DFT results

crystal	symmetry	system	functional	result
triclinic aluminum rhodium tungsten oxide (Al₇RhW₁₂O₄₈)	P1	-	DFT-r2SCAN	mass per unit volume 5.15 g/cc; decomposition energy (negative if stable) 21 meV atom⁻¹; cohesive energy of the solid 6.36 eV/atom
rhombohedral Sr₆CdHfB₆O₁₈	R3̄	-	DFT-r2SCAN	mass per unit volume 4.83 g/cc; decomposition energy (negative if stable) -2 meV atom⁻¹; cohesive energy of the solid 6.33 eV/atom
tetragonal scandium aluminum silicide (ScAl₂Si)	P4/mmm	-	DFT-r2SCAN	mass per unit volume 3.21 g/cc; decomposition energy (negative if stable) 93 meV atom⁻¹; cohesive energy of the solid 4.35 eV/atom; electronic DOS g(E_F) 0.35 per eV per atom
Y4N3	R-3m	-	r2SCAN+D4	mass per unit volume 5.48 g/cc; decomposition energy (negative if stable) 23 meV atom⁻¹; electronic DOS g(E_F) 0.22 per eV per atom
monoclinic copper indium molybdenum oxide (CuInMo₂O₈)	C2/c	-	DFT-r2SCAN	mass per unit volume 6.04 g/cc; decomposition energy (negative if stable) -3 meV atom⁻¹; cohesive energy of the solid 5.22 eV/atom
Hf2Fe3Cu	P63/mmc	-	DFT-r2SCAN	mass per unit volume 11.33 g/cc; decomposition energy (negative if stable) 85 meV atom⁻¹; cohesive energy of the solid 5.26 eV/atom; electronic DOS g(E_F) 0.67 per eV per atom
La16RhSi11	P-4	-	DFT-r2SCAN	mass per unit volume 5.41 g/cc; decomposition energy (negative if stable) 21 meV atom⁻¹; cohesive energy of the solid 5.02 eV/atom; electronic DOS g(E_F) 0.24 per eV per atom
Heusler SnCuNi₂	-	-	DFT-r2SCAN	mass per unit volume 9.61 g/cc; decomposition energy (negative if stable) 39 meV atom⁻¹; cohesive energy of the solid 4.21 eV/atom; electronic DOS g(E_F) 0.51 per eV per atom
AgHg2InSe4	Cm	-	DFT-r2SCAN	mass per unit volume 6.78 g/cc; decomposition energy (negative if stable) 21 meV atom⁻¹; cohesive energy of the solid 2.42 eV/atom
BaRu2Sb2	I4/mmm	-	r2SCAN+rVV10	mass per unit volume 8.04 g/cc; decomposition energy (negative if stable) 58 meV atom⁻¹; cohesive energy of the solid 4.76 eV/atom; electronic DOS g(E_F) 0.32 per eV per atom
Bi3O3S	R-3	-	r2SCAN+rVV10	mass per unit volume 8.61 g/cc; decomposition energy (negative if stable) 136 meV atom⁻¹; cohesive energy of the solid 3.73 eV/atom; electronic DOS g(E_F) 0.26 per eV per atom
NiGa2O4	Imma	-	r2SCAN+U+rVV10	mass per unit volume 6.21 g/cc; decomposition energy (negative if stable) 6 meV atom⁻¹
triclinic Co₃Ca₅Si₄O₁₆	P1̄	-	r2SCAN+U	mass per unit volume 3.51 g/cc; decomposition energy (negative if stable) -6 meV atom⁻¹
orthorhombic Cr₂HgMg₂₈CaO₃₂	Fmmm	-	DFT-HSE06	mass per unit volume 4.09 g/cc; decomposition energy (negative if stable) 129 meV atom⁻¹
Hf6RuMo11O48	Cm	-	r2SCAN+rVV10	mass per unit volume 5.03 g/cc; decomposition energy (negative if stable) 38 meV atom⁻¹; cohesive energy of the solid 6.25 eV/atom
Mo54O	P-4m2	no spin	DFT-r2SCAN	mass per unit volume 10.11 g/cc; cohesive energy of the solid 5.58 eV/atom; electronic DOS g(E_F) 0.58 per eV per atom
monoclinic manganese nickel silicide (MnNiSi₂)	P2₁	-	DFT-r2SCAN	mass per unit volume 6.26 g/cc; decomposition energy (negative if stable) 29 meV atom⁻¹; cohesive energy of the solid 4.69 eV/atom; electronic DOS g(E_F) 0.18 per eV per atom
monoclinic barium zinc oxide (Ba₂ZnO₃)	C2/c	-	DFT-r2SCAN	mass per unit volume 6.17 g/cc; decomposition energy (negative if stable) -28 meV atom⁻¹; cohesive energy of the solid 4.80 eV/atom
orthorhombic yttrium niobium nitride (YNbN₂)	Pnma	-	DFT-r2SCAN	mass per unit volume 6.92 g/cc; decomposition energy (negative if stable) 40 meV atom⁻¹; cohesive energy of the solid 6.64 eV/atom; electronic DOS g(E_F) 0.21 per eV per atom
orthorhombic Zn₂MgTe₂Se	Cmc2₁	-	r2SCAN+rVV10	mass per unit volume 4.90 g/cc; decomposition energy (negative if stable) 47 meV atom⁻¹; cohesive energy of the solid 2.93 eV/atom
orthorhombic yttrium aluminum germanide (Y₂AlGe₃)	Pnma	-	DFT-r2SCAN	mass per unit volume 5.54 g/cc; decomposition energy (negative if stable) 6 meV atom⁻¹; cohesive energy of the solid 4.63 eV/atom; electronic DOS g(E_F) 0.35 per eV per atom
monoclinic AsSe₂	C2	-	r2SCAN+rVV10	mass per unit volume 4.86 g/cc; decomposition energy (negative if stable) 15 meV atom⁻¹; cohesive energy of the solid 2.91 eV/atom
cubic scandium thallium boride (Sc₃TlB)	Pm3̄m	-	DFT-r2SCAN	mass per unit volume 5.69 g/cc; decomposition energy (negative if stable) 70 meV atom⁻¹; cohesive energy of the solid 4.51 eV/atom; electronic DOS g(E_F) 0.78 per eV per atom
tetragonal intermetallic Sm₂Cu₂Tl	P4/mbm	-	DFT-r2SCAN	mass per unit volume 9.45 g/cc; decomposition energy (negative if stable) 15 meV atom⁻¹; electronic DOS g(E_F) 0.70 per eV per atom